DFT results

formula; space group; system; method; remark; result
Ba2AuO4; I4/mmm; (001) surface, 6.4 Å film; r2SCAN; doubtful; work function 3.11 eV
Al5NbTi2; I4/mmm; -; PET-OMat-S (machine-learned potential); -; volume 16.1 A^3/atom
ordered In0.5Ga0.5As(110) slab; I-42d; 12.5 Å thick; r2SCAN; -; electron affinity (EA) 4.02 eV
SnPb4SSe4(100) slab; I4/m; 19.1 Å thick; EV93; -; ionization potential 4.07 eV